Compound, Case, Functional, Remark, Result
baddeleyite (O2Zr), "osmium-for-zirconium substitution (Os_Zr), total spin moment of 3 μB in the +1 charge state and 2 μB in the 0 charge state", DD-r2SCAN, the host also self-traps holes; such values missed their lab check, emission FWHM at 0 K for hole capture in charge state 0 0.54 eV
extra Li atom in densified amorphous SiO2, "charge state +1, averaged over cells", r2SCAN+rVV10 on r2SCAN geometries, not checked against measurements; the glass is a bond-switching model, barrier to diffuse 10 Å from its lowest-energy site 0.78 eV